{"formula": "Ba6Se3TeS2", "sg": "C2/m", "case": "-3% isotropic strain within the (001) plane", "xc": "r2SCAN", "lattice constant a [Å]": 14.38, "b-axis lattice constant [Å]": 6.472, "lattice parameter c [Å]": 9.585, "density [g/cm³]": 4.919, "average nearest-neighbor distance ⟨dNN⟩ [Å]": 3.203, "minimum first-shell distance around Se [Å]": 3.236}
{"formula": "Cd3Zn2STe4", "sg": "Cm", "case": "-1.2% biaxial strain in the (010) plane", "xc": "HSE06", "lattice constant a [Å]": 14.48, "b-axis lattice constant [Å]": 4.465, "lattice parameter c [Å]": 10.69, "density [g/cm³]": 5.572, "average nearest-neighbor distance ⟨dNN⟩ [Å]": 2.604, "minimum first-shell distance around Te [Å]": 2.643}
{"formula": "AgSnGaF6", "sg": "P3", "xc": "r2SCAN", "lattice constant a [Å]": 5.592, "density [g/cm³]": 5.527, "minimum first-shell distance around Ag [Å]": 2.507, "maximum distance from Ag to its first-shell neighbors [Å]": 2.558}
{"formula": "LuBiO3", "sg": "R-3", "case": "at 6 GPa", "xc": "r2SCAN", "lattice constant a [Å]": 5.869, "lattice parameter c [Å]": 14.09, "density [g/cm³]": 10.24, "average nearest-neighbor distance ⟨dNN⟩ [Å]": 2.182, "minimum first-shell distance around Lu [Å]": 2.165, "maximum distance from Lu to its first-shell neighbors [Å]": 2.272}
{"formula": "Sn2GeSi5", "sg": "R3m", "xc": "r2SCAN", "lattice constant a [Å]": 4.061, "lattice parameter c [Å]": 40.05, "density [g/cm³]": 3.923, "average nearest-neighbor distance ⟨dNN⟩ [Å]": 2.433}
{"formula": "Au2CuIn2Sn", "sg": "R3m", "xc": "PBEsol", "lattice constant a [Å]": 4.465, "lattice parameter c [Å]": 22.48, "density [g/cm³]": 10.34, "average nearest-neighbor distance ⟨dNN⟩ [Å]": 2.706}
{"formula": "YScP", "sg": "I4/mmm", "xc": "r2SCAN", "lattice constant a [Å]": 4.079, "lattice parameter c [Å]": 15.12, "density [g/cm³]": 4.352, "average nearest-neighbor distance ⟨dNN⟩ [Å]": 2.844, "mean bond length at the Sc site for 8-fold coordination [Å]": 2.839}
{"formula": "alpha-cristobalite silica", "xc": "PBEsol", "lattice constant a [Å]": 5.047, "lattice parameter c [Å]": 7.038, "density [g/cm³]": 2.226, "average nearest-neighbor distance ⟨dNN⟩ [Å]": 1.620, "mean bond length at the Si site for 4-fold coordination [Å]": 1.620, "expt.": "a = 4.973, c = 6.927 Å (low cristobalite, from used silica brick, X-ray diffraction), density 2.3 g/cm³ (cristobalite, listed as specific gravity)"}
{"formula": "InAl2NP2", "sg": "I-4m2", "xc": "r2SCAN", "lattice constant a [Å]": 3.731, "lattice parameter c [Å]": 15.33, "density [g/cm³]": 3.811, "average nearest-neighbor distance ⟨dNN⟩ [Å]": 2.205, "minimum first-shell distance around In [Å]": 2.479, "maximum distance from In to its first-shell neighbors [Å]": 2.479}
{"formula": "Au3Zn2Al", "sg": "Cmmm", "xc": "r2SCAN", "lattice constant a [Å]": 4.493, "b-axis lattice constant [Å]": 13.51, "lattice parameter c [Å]": 3.113, "density [g/cm³]": 13.16, "average nearest-neighbor distance ⟨dNN⟩ [Å]": 2.711, "minimum first-shell distance around Au [Å]": 2.688}
{"formula": "Sc2AuIn", "sg": "P4/mmm", "xc": "r2SCAN", "lattice constant a [Å]": 3.370, "lattice parameter c [Å]": 7.367, "density [g/cm³]": 7.975, "average nearest-neighbor distance ⟨dNN⟩ [Å]": 2.969}
{"formula": "HfSnS4", "sg": "Cm", "xc": "r2SCAN+D3(BJ)", "lattice constant a [Å]": 6.312, "b-axis lattice constant [Å]": 3.645, "lattice parameter c [Å]": 11.91, "density [g/cm³]": 5.158, "average nearest-neighbor distance ⟨dNN⟩ [Å]": 2.554, "mean bond length at the Hf site for 6-fold coordination [Å]": 2.544}